Computed values

When a periodic (111) heterostructure of alternating B1-phase MgO and CaO layers (repeating sequence of 3 then 1 cation planes, unstressed cell) is calculated with HSE06 on r2SCAN+rVV10 geometries (remark: not checked against measurements), the excess energy relative to 0.75 rock-salt MgO and 0.25 rock-salt CaO is 152.0 meV per formula unit.